Computed values

When a Sr2H3I(11-20) slab (P-3m1) (8.5-Å-thick slab) is calculated with PET-OMat-S+D3(BJ) (machine-learned potential), the γ_surf is 0.58 J m⁻². When a 2D slab of boron nitride (P-6m2) (thickness of 3 layers) is calculated with WC, the EA is 1.47 eV. As measured, BN (cubic, F-43m) has an electron affinity of -0.3 eV.